| Crystal | Space group | System | Functional | Remark | Result |
|---|---|---|---|---|---|
| wurtzite-type AlN with magnesium substituted on 8.33% and zirconium on 8.33% of the cation sites | - | (0001) film, biaxial strain ε = +3%, one quasi-random cation arrangement in an Al40Mg4Zr4N48 cell | r²SCAN | not checked against measurements | low-frequency dielectric constant for E ⊥ c, clamped cell 9.19; εzz (static, z ∥ c) at constant strain 12.40 |
| C6H6 adsorbed on Rh(211) | - | - | optB88-vdW//rev-vdW-DF2 | the same calculation in rev-vdW-DF2 missed its lab check | adsorption energy ΔE_ads (exothermic negative) -2.40 eV; formation energy ΔEf with respect to gaseous CH4 and H2 3.87 eV |
| ZB GaAs | - | Ni incorporated on the Ga sublattice (NiGa), overall spin moment 2 μB when the defect charge is -1, 1 μB when it is -2 | HSE | - | total mass-weighted distortion ΔQ (-1/-2) 2.32 amu^½ Å; maximum atomic displacement between charge states -1 and -2 0.12 Å |
| fluorinated β-Ga2O3(010), θ(F) = 11.6 nm⁻² | - | ligand transfer F* + AlCl(CH3)2 → CH3* + AlFCl(CH3), which hands CH3 to a top Ga atom (originally bonded to 3 F and 2 O; already with 1 CH3 in place of as many F), 1.37 nm² surface cell | r2SCAN+rVV10 | the ligand ends on another atom; the surface is metastable, as it has a lower form | reaction ZPE change, ΔZPE_rxn (separated products minus separated reactants) 0.04 eV |
| gaseous GaH2Cl | - | - | PBE0-D3(BJ) | - | Ga-H bond length (central atom to ligand) 1.540 Å; Ga-Cl bond length (central atom to ligand) 2.142 Å; central Ga atomic charge from intrinsic atomic orbitals 0.64 e; central-atom Ga charge from Bader charge analysis 1.31 e |
| the asymmetric 21.8° grain boundary (1 -5 3)/(1 -17 5) (Σ21) in CsCl-type RhAl | - | - | r²SCAN | - | excess volume per unit interface area 0.46 Å; minimum Al-Al distance 2.58 Å; d_min(Al-Rh) 2.36 Å; minimum Rh-Rh distance 2.57 Å |
| fcc Ir | Fm-3m | diffusion of interstitial H, path: the lowest for long-range travel | GGA-PBEsol | this method missed its lab check | lowest eigenvalue of the saddle-point elastic dipole tensor relative to the orientation-averaged ground state (positive for lattice expansion) -1.1 eV; intermediate principal component of the activation elastic dipole, saddle point minus orientation-averaged ground state (positive if it expands the crystal) 4.6 eV; maximum eigenvalue of the elastic dipole difference P_saddle − ⟨Pgs⟩, with ⟨ ⟩ the average over orientations (positive = expansive) 4.6 eV |
| gaseous SiMeI⁻ | - | doublet, anion of: iodo(methyl)silicon | ωB97X-D3(BJ) | - | Si Hirshfeld charge -0.31 e; Hirshfeld charge on the CH₃ ligand -0.28 e; I Hirshfeld charge -0.41 e; Hirshfeld Nα − Nβ for the Si atom 0.82; Hirshfeld spin population of the methyl group 0.10; Hirshfeld Nα − Nβ for the I atom 0.08 |
| van der Waals stack of two oppositely oriented PtSe2 monolayers in the AbC AcB arrangement | - | atomic planes listed from the bottom, A/B/C for anions and a/b/c for cations | optB86b-vdW | not checked against measurements | Ev vs. top-surface vacuum level -5.198 eV; E_CBM − E_vac (top side) -4.675 eV |
| gaseous GeF | - | name: fluorogermylidyne radical | ωB97M-V//ωB97X-D3(BJ) | - | weight of Ge-centered 4p orbitals in the relaxed anion's excess-electron orbital 94 %; weight of F-centered 2p orbitals in the relaxed anion's excess-electron orbital 5 %; excess-electron orbital RMS radius (optimised anion) 2.0 Å |
| gas-phase dissociative ionization e⁻ + B(tBu)Cl2 → BCl2 + tBu⁺ + 2 e⁻ | - | - | ωB97M-V//ωB97X-D3(BJ) | not checked against measurements | Eth (thermochemical, 0 K) 10.81 eV |
| gas-phase reaction C6H5NH2 + cyclo[CH2SiH2CH2SiH2] → C6H5NHSiH2CH2SiH2CH3 | - | second reactant: a molecular model of a carbosilane ring of two Si; surface modeled: a low-k organosilicate | PW6B95-D3(BJ)//ωB97X-D3(BJ) | not checked against measurements | enthalpy change from reactants to products at 298 K -135.2 kJ/mol |
| copper interstitial in amorphous TaB2 | - | largest-void insertion with ionic relaxation, mean of the per-site values | r²SCAN | a learned potential made the glass | Bader charge of Cu at the transition state of the easiest hop -0.15 e; atomic volume of Cu from Bader analysis, saddle point of the easiest hop 11.5 Å3; magnetic moment of Cu at the easiest hop's saddle 0.0 μ_B; NN distance of Cu (saddle point, lowest-barrier hop) 1.97 Å |
| the reaction SiBr2I* → SiBr2* + I* on Si-terminated TiSi(210) (axes b < c < a) | - | - | optB88-vdW//rev-vdW-DF2 | not checked against measurements | reaction energy with each species adsorbed separately -0.14 eV |
| underdense amorphous InGaZnO4 of density 5.53 g/cm³ | - | Ga atom (bonded to 3 O and 1 H; to 4 O without the defect; 1.70 Å from the defect) at an O vacancy holding one H (charge -1; as H on metal; the missing O was bonded to 1 Ga and 2 Zn; nearest metals Zn at 1.8 Å, Zn at 2.5 Å, Ga at 2.7 Å, Zn at 3.4 Å and Ga at 3.8 Å) | HSE06 on r2SCAN geometries | such values missed their lab check; a learned potential made the glass; metals trap two of the electrons, and in HSE06 such forms are almost never as stable as charge +1 | quadrupole interaction constant C_Q of the ⁷¹Ga nucleus 20.7 MHz |
| SiH2Cl2 adsorbed on hydroxylated wurtzite ZnO(0001), with 5.6 bridging OH per nm² | - | coverage 0.92 per nm², intact | r2SCAN+rVV10 | not checked against measurements; the slab has an unscreened polarization field; at best metastable, as a reacted form is lower in r2SCAN+rVV10; a bond of the surface opens | adsorbate binding energy Eb (more negative = stronger binding) -1.72 eV |
| clean (100)-oriented TiN surface | - | reaction BuCCH → C6H9* + H* (by C-H scission, on the surface's metal atoms; BuCCH = 1-hexyne), 1.16 nm² periodic slab, gas held at 10 Pa | transition-state theory on optB88-vdW//r2SCAN+rVV10 | r2SCAN+rVV10 missed its lab check on sticking probabilities | Arrhenius activation energy of the reaction from the adsorbed state at 250 °C 1.04 eV; log k (base 10, k in s⁻¹) for the surface reaction from the adsorbed state at 250 °C 4.0; common logarithm of the rate coefficient for the reverse process (per second) at 250 °C 7.1; decadic logarithm of the reaction probability per incident molecule at 250 °C -5.6 |
| free pair of neutral sulfur and rhenium atoms | - | lowest-lying state found, unrestricted orbitals | scalar-relativistic r2SCAN | - | expectation value of the S² operator with the atoms 0.25 Å apart 0.76; expectation value of the S² operator with the atoms 0.3 Å apart 3.76; expectation value of the S² operator with the atoms 0.35 Å apart 3.75; expectation value of the S² operator with the atoms 0.4 Å apart 0.76; expectation value of the S² operator with the atoms 0.45 Å apart 0.76; expectation value of the S² operator with the atoms 0.5 Å apart 0.76 |
| nonpolar o-phase (Pbcn) ZrO2 (011) film with 8 layers of metal ions and vacuum on both sides | - | hkl in the 5.0 × 5.6 × 5.2 Å cell setting, 3 H2O/38 Å² adsorbed on each face | r2SCAN+rVV10 | not checked against measurements; the Pbcn crystal isn't quite a minimum; sensitive to the arrangement of H; the k-mesh can miss a band edge | EA (bulk band edge, higher-vacuum-level surface) 1.80 eV; electron affinity from the bulk CBM at the surface with the lower vacuum level 1.27 eV |
| bixbyite In2O3 | Ia-3 | H interstitial (H_i), charge +1, C1 symmetry, local vibrational mode: the 3rd highest of 4, a bend or wag of H across its bond to O | r²SCAN | - | harmonic frequency shift on replacing the defect's hydrogen with deuterium -234.9 1/cm; harmonic isotopic frequency ratio ω_H/ωD (D substituted for the H atom of the defect) 1.367; ¹⁶O → ¹⁸O isotope shift of the harmonic frequency for an O atom 0.99 Å from the defect H atom -1.4 1/cm |
| diamond (C) | - | Y at a substitutional site (YC), defect charge of -1 | r²SCAN | - | isotropic on-site force constant of Y 34.7 eV/Å² |
| a-InGaZnO (In:Ga:Zn = 1:2:1) | - | Ga atom (bonded to 4 O at 1.81 to 1.90 Å), no defects, quench #2 | r²SCAN | such values missed their lab check; a learned potential made the glass | quadrupole interaction constant C_Q of the ⁷¹Ga nucleus 17.7 MHz; EFG asymmetry parameter η 0.79 |
| perovskite SrTiO3 with 1 Na for Sr and 1 F for O in 8 formula units | - | lowest arrangement found, stress-free, space group Cm, pseudocubic axes a ≤ b ≤ c | r2SCAN+rVV10 | this method missed its lab check; the cell is polar, so this may be a frozen ferroelectric's response; omits the quantum motion that keeps real SrTiO3 non-polar | a-axis soft-mode frequency 49 1/cm; soft phonon frequency for polarization along b 49 1/cm; soft-mode frequency along the c axis 99 1/cm; soft-mode share of the a-axis lattice permittivity 0.17; soft-mode fraction of the ionic dielectric constant along b 0.17; Δε_soft/ε_ion along c 0.82 |
| orthorhombic GeSe | - | Al incorporated on the Ge sublattice (AlGe) | G0W0 from r2SCAN + r2SCAN+rVV10 relaxation energies | not converged with the cell's size; not checked against measurements | charge-state transition level (+/0) referenced to the VBM 0.65 eV; charge-state transition level (0/-) referenced to the VBM 0.78 eV |
| an isolated pair of neutral Cl and Kr atoms | - | lowest electronic state found, positive if the Kr end is positive | scalar-relativistic r2SCAN | - | dipole moment at R = 0.2 Å -1.33 D; dipole moment at R = 0.25 Å -1.38 D; dipole moment at R = 0.3 Å -2.53 D; dipole moment at R = 0.35 Å -2.74 D; dipole moment at R = 0.4 Å -1.15 D; dipole moment at R = 0.45 Å -1.57 D |
| Si(100)-(2×1) surface made up of H–Si–Si–NH2 dimers with all NH2 groups on one side of the row | - | band of the symmetric C-H stretch of CH3 bonded to Si (3 modes per cell) at the reacting site after the step N-H* + SiMe3(NMe2) → N-SiMe3* + HNMe2, cell area 1.2 nm² | r2SCAN+rVV10 | the product may have lower forms | lowest harmonic frequency in the band 2999 1/cm; harmonic frequency ω of the band's highest-frequency mode 3014 1/cm |
| amorphous In-Ga-O with In:Ga = 3:1 | - | O atom (bonded to 2 In and 1 Ga; to 3 In and 1 Ga without the defect; 2.47 Å from the defect) at an O vacancy (charge +2; the missing O was bonded to 2 In and 1 Ga; nearest metals In at 2.1 Å, Ga at 2.4 Å, In at 2.8 Å, In at 3.1 Å and In at 3.5 Å) | r²SCAN | such values missed their lab check; a learned potential made the glass; includes a lasting rearrangement of the glass | ¹⁷O quadrupole coupling C_Q (eQV_zz/h) 5.47 MHz; EFG asymmetry parameter η 0.57 |
| oxygen vacancy in amorphous gallium–zinc oxide (Ga:Zn atomic ratio 1:5) | - | - | HSE06 (relaxed in HSE06) | a learned potential made the glass; not checked against measurements | inter-sample standard deviation of the long-range activation barrier for migration from the deepest site, charge state +2 0.16 eV |
| bare, unpassivated (0001) surface of the α polymorph of Al2O3 | - | C atom (in C4H10AlO; bonded to 3 H and C; one of 2 alike) of reacted AlMe2(OiPr) (split into C4H10AlO (on Al and O) and CH3 (on Al)), adsorbate coverage of 0.73 per nm² | r2SCAN on r2SCAN+rVV10 geometries | other products may be lower | Bader effective charge of carbon in the ground state -0.01 e; final-state Bader charge of C, including the core-hole charge -1.11 e; Bader electrons gained by the adsorbate upon core-hole creation (overestimates the charge transfer) 0.09; spread of the C 1s initial-state shifts across like atoms (highest minus lowest) 0.19 eV |
| amorphous In-Ga-Zn oxide (In:Ga:Zn = 2:1:3) | - | O atom (bonded to 1 In, 1 Ga and 2 Zn; to 2 In and 2 Zn without the defect; 2.76 Å from the defect) at an O vacancy holding one H (charge -1; as H on metal; the missing O was bonded to 1 In and 2 Zn; nearest metals Zn at 1.9 Å, Zn at 2.2 Å, In at 2.4 Å, In at 2.8 Å and Zn at 3.1 Å) | HSE06 on r2SCAN geometries | such values missed their lab check; a learned potential made the glass; it may ionize in a larger cell; metals trap two of the electrons, and in HSE06 such forms are almost never as stable as charge +1 | ¹⁷O quadrupole coupling C_Q (eQV_zz/h) -2.57 MHz |
| C on Si's site near the interface of nitrided SiO2 on 4H-SiC(11-20) | - | 0.9 Å into the 4H-SiC from interface 2, at a site bonded to 1 C + 2 N + 1 O | HSE | one site in one model | total spin magnetization in charge state -1 1 μ_B; minimum bond length at the C atom (C–O bond), charge state -1 1.385 Å; q_IAO(C), charge state -1 0.26 e; largest atomic Hirshfeld spin population, on C, charge state -1 0.51 μ_B |
| a-InGaZnO (In:Ga:Zn = 2:2:1) | - | O atom (bonded to 2 In and 1 Ga; 3.18 Å from the defect) at interstitial H (charge +1; as a hydroxyl; nearest metals Zn at 2.4 Å, Zn at 2.4 Å, In at 2.7 Å, In at 3.4 Å and Ga at 3.5 Å) | LAK on r2SCAN geometries | such values missed their lab check; a learned potential made the glass | ¹⁷O quadrupole coupling C_Q (eQV_zz/h) 4.19 MHz |